Simulation summary

| Formula | Space group | System | Method | Remark | Result |
|---|---|---|---|---|---|
| HfTiNi2Sn2 | Pmn21 | - | GGA-PBE | - | directionally averaged hole effective mass (harmonic mean) 0.740 m₀; G_Hill 72.11 GPa; Young's modulus E in the Hill approximation 181.4 GPa; isotropic Poisson ratio (VRH) 0.258; longitudinal acoustic velocity (polycrystalline average) 5.027 km/s |
| AlGaZnO4 | R3m | - | DFT-LDA | doubtful | directionally averaged hole effective mass (harmonic mean) 1.233 m₀ |
| Sn3Ge5S3Se5 | Pm | - | r2SCAN meta-GGA | - | directionally averaged hole effective mass (harmonic mean) 0.379 m₀ |
| SnGeSeS3 | Pm | - | optB88-vdW | doubtful | directionally averaged hole effective mass (harmonic mean) 0.742 m₀ |
| Ag2AlInCl8 | P-1 | - | GGA-PBE | doubtful | directionally averaged hole effective mass (harmonic mean) 3.843 m₀ |
| In4TeSeS2 | Pm | sheet, 2 layers | r2SCAN+D4 | doubtful | directionally averaged hole effective mass (harmonic mean) 3.502 m₀ |
| HfZrO4 | P21/c | - | LAK | - | directionally averaged hole effective mass (harmonic mean) 1.982 m₀ |
| NaLiCO3 | C2/m | - | GGA-PBE | doubtful | directionally averaged hole effective mass (harmonic mean) 2.459 m₀ |
| BiSb3Se5S | Pm | - | DFT-LDA | doubtful: the gap is so narrow that the bands may be inverted | directionally averaged hole effective mass (harmonic mean) 0.186 m₀ |
| Sn2SeS3 | P1 | - | r2SCAN meta-GGA | doubtful | directionally averaged hole effective mass (harmonic mean) 0.669 m₀ |
| Al4AsSb3 | Cm | - | GGA-PBEsol | - | directionally averaged hole effective mass (harmonic mean) 0.186 m₀; G_Hill 30.75 GPa; Young's modulus E in the Hill approximation 78.25 GPa; isotropic Poisson ratio (VRH) 0.273; empirically predicted hardness H_V 4.643 GPa |
| PdSeO3 | P21/m | - | optB88-vdW | - | directionally averaged hole effective mass (harmonic mean) 2.116 m₀ |
| HgGa2Se4 | C2 | - | r2SCAN meta-GGA | - | directionally averaged hole effective mass (harmonic mean) 0.294 m₀ |
| Ge2TeSe | - | nanosheet | revPBE | - | directionally averaged hole effective mass (harmonic mean) 0.252 m₀ |
| Rb4Ca3CdCl12 | Im-3m | - | DFT-LDA | doubtful | directionally averaged hole effective mass (harmonic mean) 1.481 m₀ |
| Al3InB2N6 | P1 | - | PBE+D3(BJ) | - | directionally averaged hole effective mass (harmonic mean) 0.930 m₀ |
| rhombohedral BN | - | nanosheet, 4 layers | DFT-LDA | - | directionally averaged hole effective mass (harmonic mean) 1.095 m₀ |
| Mo4S5TeSe2 | Pm | - | DFT-LDA | - | directionally averaged hole effective mass (harmonic mean) 0.836 m₀; excess enthalpy over a mechanical mixture of Pm Mo4S5Se3 and Pm Mo4S5Te3 -0.094 meV per atom |
| In2AlAs3 | Pm | - | PBE+D3 | doubtful: the gap is so narrow that the bands may be inverted | directionally averaged hole effective mass (harmonic mean) 0.060 m₀ |
| InGa3Al2P2As4 | Pm | - | GGA-PBEsol | - | directionally averaged hole effective mass (harmonic mean) 0.136 m₀; excess enthalpy over a mechanical mixture of Pm Ga2AlPAs2 and Pm In2AlPAs2 0.290 meV per atom |
| Zn6Se3Te2S | P1 | - | GGA-PBEsol | - | directionally averaged hole effective mass (harmonic mean) 0.410 m₀; G_Hill 32.68 GPa; Young's modulus E in the Hill approximation 84.36 GPa; frequency of the highest optical mode at Γ in the computed cell 280.6 cm^-1; excess enthalpy over a mechanical mixture of P2 Zn2SeTe and P2 Zn2SeS 10.99 meV per atom; isotropic Poisson ratio (VRH) 0.291 |
| Ba2SrHf2TiO9 | Cmmm | - | GGA-PBEsol | doubtful | directionally averaged hole effective mass (harmonic mean) 1.428 m₀ |
| Sc2InAl2N5 | Cm | - | vdW-DF-cx | - | directionally averaged hole effective mass (harmonic mean) 0.556 m₀ |
| Cs2TeSe4 | C2/m | - | MS2 | - | directionally averaged hole effective mass (harmonic mean) 0.776 m₀ |